Simulation summary

DFT (PBEsol) run on Fe6PbBi in P-6m2, hexagonal finished: unit cell dimension a = 5.649 angstrom, c lattice constant = 4.234 angstrom, theoretical density = 10.66 g/cm3, mean nearest-neighbor separation = 2.514 angstrom, average nearest-neighbor distance around Pb (CN = 12) = 2.829 angstrom
DFT (PBE) run on FePCl in Pmn2_1, orthorhombic, substitutional S on the Cl site (S_Cl), 25% S substitution finished: unit cell dimension a = 3.266 angstrom, unit cell dimension b = 4.903 angstrom, c lattice constant = 5.513 angstrom, ⟨d⟩ from the doped site to its 3 NNs = 2.308 angstrom, relative variation of the volume per atom = -5.020 %
DFT (PBE) run on Ga2AlNAs2 in Pm, monoclinic, substitutional Mg on the Al site (Mg_Al) (next to 4 As), 1-in-4 replacement finished: unit cell dimension a = 6.554 angstrom, unit cell dimension b = 3.719 angstrom, c lattice constant = 9.310 angstrom, ⟨d⟩ from the doped site to its 4 NNs = 2.479 angstrom, relative variation of the volume per atom = 0.584 %
DFT (PBE) run on PtSi2C2Sn in Imm2, orthorhombic finished: unit cell dimension a = 3.075 angstrom, unit cell dimension b = 3.221 angstrom, c lattice constant = 17.41 angstrom, theoretical density = 7.592 g/cm3, mean nearest-neighbor separation = 2.009 angstrom, min. internuclear distance = 1.860 angstrom
DFT (PBEsol) run on MgCd3Te4 in R3m finished: unit cell dimension a = 4.584 angstrom, c lattice constant = 44.79 angstrom
DFT (PBEsol) run on Li2MgSi in P-43m, cubic finished: unit cell dimension a = 6.318 angstrom
DFT (PBE) run on Cu3Al5 in Pm, monoclinic finished: unit cell dimension a = 4.580 angstrom, unit cell dimension b = 2.792 angstrom, c lattice constant = 9.207 angstrom, β angle of the conventional unit cell = 100.3 degrees
DFT (PBEsol) run on Ga3SbAs2 in P3m1, trigonal finished: unit cell dimension a = 4.114 angstrom, c lattice constant = 20.15 angstrom
r2SCAN+D3(BJ) run on bismuth telluride iodide in P6_3mc, hexagonal, substitutional Se on the I site (Se_I), 1-in-8 replacement finished: unit cell dimension a = 4.333 angstrom, c lattice constant = 13.98 angstrom, ⟨d⟩ from the doped site to its 3 NNs = 2.913 angstrom, relative variation of the volume per atom = -1.949 %
DFT (PBEsol) run on ordered Ta0.5Nb0.5Ru in P4/mmm, tetragonal, substitutional W on the Ta site (W_Ta), biaxial ε_∥ = -0.8% on (001), 12.5% W finished: unit cell dimension a = 3.007 angstrom, c lattice constant = 6.844 angstrom, ⟨d⟩ from the doped site to its 8 NNs = 2.643 angstrom, relative variation of the volume per atom = 0.090 %
DFT (PBE) run on thortveitite-type cadmium diarsenate, substitutional N on the O site (N_O) (site 2 of 3), 1-in-21 replacement finished: unit cell dimension a = 7.103 angstrom, unit cell dimension b = 9.256 angstrom, c lattice constant = 4.982 angstrom, ⟨d⟩ from the doped site to its 2 NNs = 1.781 angstrom, relative variation of the volume per atom = 0.272 %
PBE+D3(BJ) run on tungsten sulfide selenide in P3m1, trigonal, substitutional Mo on the W site (Mo_W) (next to 6 S), 1-in-12 replacement finished: unit cell dimension a = 3.219 angstrom, c lattice constant = 18.62 angstrom, ⟨d⟩ from the doped site to its 6 NNs = 2.421 angstrom, relative variation of the volume per atom = -0.069 %
DFT (PBEsol) run on Al2NP in R-3m, rhombohedral finished: unit cell dimension a = 3.136 angstrom, c lattice constant = 16.63 angstrom
DFT (PBE) run on ordered Sn0.0625Si0.4375Ge0.5 in P1, triclinic finished: unit cell dimension a = 4.009 angstrom, unit cell dimension b = 6.942 angstrom, c lattice constant = 13.90 angstrom
r2SCAN+rVV10 run on Pb2Bi2Te5 in P-3m1, trigonal, substitutional Ga on the Pb site (Ga_Pb), 12.5% Ga substitution finished: unit cell dimension a = 4.461 angstrom, c lattice constant = 18.26 angstrom, ⟨d⟩ from the doped site to its 3 NNs = 2.609 angstrom, relative variation of the volume per atom = -0.675 %
DFT (PBE) run on GaP in R3m, Sn substituting for Ga, under +1.6% of biaxial strain in the (111) plane, 1 in 16 finished: unit cell dimension a = 3.954 angstrom, c lattice constant = 9.570 angstrom, ⟨d⟩ from the doped site to its 4 NNs = 2.578 angstrom, relative variation of the volume per atom = 1.036 %